Compound  Case  Theory  Energy relative to the diamond structure [meV/atom]
4H-germanium  P63/mmc symmetry prior to optimization  DFT-LDA  11.80